Calculated properties

Within r²SCAN+rVV10 shifted to the HSE06 gap, Cs3Sr2SnBr9 in P-3m1 is found to have a long-wavelength refractive index of 1.79, an ion-clamped dielectric constant of 3.20, a refractive index at 589 nm of 1.84, a double refraction at long wavelengths of 0.001, a birefringence at a wavelength of 589 nm of 0.001 and an Abbe number (ν_d) of 21.